Task: estimate the DFT-r2SCAN result for cubic Gd2Pd2O7 (Fd-3m, #227).
Answer: density 7.93 g cm⁻³, formation energy ΔE_cp relative to the most competing phases -88 meV per atom and cohesive energy 5.36 eV/atom

Q: What does r²SCAN+rVV10 give for hexagonal Na3AuGe5 (P-62m, #189)?
A: The density is 5.89 g cm⁻³, the formation energy ΔE_cp relative to the most competing phases is 124 meV per atom, the cohesive energy is 3.13 eV/atom and the Fermi-level density of states is 0.28 per eV per atom.

Task: estimate the r²SCANh result for Mg16ReSb7N24 (Pm) (no spin).
Answer: density 4.54 g cm⁻³

Task: estimate the r²SCAN+rVV10 result for trigonal TaMoTe2S2 (P-3m1, #164).
Answer: density 7.35 g cm⁻³, formation energy ΔE_cp relative to the most competing phases 42 meV per atom, cohesive energy 4.95 eV/atom and Fermi-level density of states 0.48 per eV per atom

Task: estimate the DFT-r2SCAN result for orthorhombic Hf8Si5P4S (Cmcm, #63).
Answer: density 9.23 g cm⁻³, formation energy ΔE_cp relative to the most competing phases 61 meV per atom, cohesive energy 6.11 eV/atom and Fermi-level density of states 0.33 per eV per atom

Task: estimate the DFT-r2SCAN result for hexagonal ordered Hf0.5Ti0.5N (P63/mmc, #194).
Answer: density 9.88 g cm⁻³, cohesive energy 7.03 eV/atom and Fermi-level density of states 0.034 per eV per atom

Task: estimate the DFT-PBEsol result for rhombohedral YHf6N9 (R-3, #148).
Answer: density 9.79 g cm⁻³ and formation energy ΔE_cp relative to the most competing phases 76 meV per atom

Task: estimate the DFT-r2SCAN result for cubic NaCd3O4 (Pm-3m, #221).
Answer: density 7.05 g cm⁻³, formation energy ΔE_cp relative to the most competing phases 63 meV per atom, cohesive energy 3.13 eV/atom and Fermi-level density of states 0.43 per eV per atom

Q: What does r²SCAN+rVV10 give for Sc3GaO6 (P21/m)?
A: The density is 4.34 g cm⁻³, the formation energy ΔE_cp relative to the most competing phases is 84 meV per atom and the cohesive energy is 6.67 eV/atom.

Q: What does DFT-r2SCAN give for monoclinic Sr2Lu4Si9CN16 (Cm, #8) (ISPIN = 1)?
A: The density is 5.74 g cm⁻³ and the cohesive energy is 6.03 eV/atom.

Q: What does DFT-r2SCAN give for Pa3Pt (P42/mcm)?
A: The density is 15.83 g cm⁻³, the cohesive energy is 6.40 eV/atom and the Fermi-level density of states is 1.772 per eV per atom.

Task: estimate the DFT-r2SCAN result for monoclinic barium tetragermanate (C2, #5).
Answer: density 5.20 g cm⁻³, formation energy ΔE_cp relative to the most competing phases 25 meV per atom and cohesive energy 5.15 eV/atom
As measured, BaGe4O9 (hexagonal) has a density of 5.09 g/cm³.

Q: What does r²SCAN+rVV10 give for monoclinic Pb3Er8Bi5Te24 (Cm, #8)?
A: The density is 7.36 g cm⁻³, the formation energy ΔE_cp relative to the most competing phases is 54 meV per atom and the Fermi-level density of states is 0.32 per eV per atom.

Q: What does DFT-r2SCAN give for MgCdO2 (Pna21)?
A: The density is 5.06 g cm⁻³, the formation energy ΔE_cp relative to the most competing phases is 92 meV per atom and the cohesive energy is 4.14 eV/atom.

Q: What does r²SCAN+rVV10 give for Mg5InBi4 (P-3m1)?
A: The density is 6.22 g cm⁻³, the formation energy ΔE_cp relative to the most competing phases is 39 meV per atom, the cohesive energy is 2.42 eV/atom and the Fermi-level density of states is 0.24 per eV per atom.

Q: What does DFT-r2SCAN give for hexagonal Ni3Sn2Sb (P6/mmm, #191)?
A: The density is 8.65 g cm⁻³, the cohesive energy is 3.97 eV/atom and the Fermi-level density of states is 0.638 per eV per atom.

Task: estimate the DFT-r2SCAN result for hexagonal Ni2GaSi (P-6m2, #187).
Answer: density 6.79 g cm⁻³, cohesive energy 4.65 eV/atom and Fermi-level density of states 0.407 per eV per atom

Task: estimate the r²SCAN+rVV10 result for orthorhombic Na2AgAs (Cmcm, #63).
Answer: density 4.26 g cm⁻³, formation energy ΔE_cp relative to the most competing phases -50 meV per atom and cohesive energy 2.57 eV/atom

Q: What does DFT-r2SCAN give for monoclinic Ca8Ge11MoO32 (C2, #5)?
A: The density is 4.68 g cm⁻³, the formation energy ΔE_cp relative to the most competing phases is 35 meV per atom and the cohesive energy is 5.36 eV/atom.

Task: estimate the HSEsol result for Cu11Hg6ZnSn5BTe24 (P1).
Answer: density 6.81 g cm⁻³

Task: estimate the r²SCAN+U result for triclinic Sr7Cu16ZnO24 (P1, #1).
Answer: density 5.51 g cm⁻³ and formation energy ΔE_cp relative to the most competing phases 45 meV per atom

Q: What does DFT-r2SCAN give for hexagonal Zr3Mo2N6 (P-6m2, #187)?
A: The density is 7.54 g cm⁻³, the formation energy ΔE_cp relative to the most competing phases is 274 meV per atom, the cohesive energy is 6.27 eV/atom and the Fermi-level density of states is 0.50 per eV per atom.

Task: estimate the DFT-r2SCAN result for cubic Ti9Ru15Ge8 (F-43m, #216).
Answer: density 9.45 g cm⁻³, formation energy ΔE_cp relative to the most competing phases 43 meV per atom, cohesive energy 5.96 eV/atom and Fermi-level density of states 0.21 per eV per atom

Task: estimate the r²SCAN+rVV10 result for orthorhombic CsBiO2 (Pbcm, #57).
Answer: density 6.49 g cm⁻³ and formation energy ΔE_cp relative to the most competing phases 43 meV per atom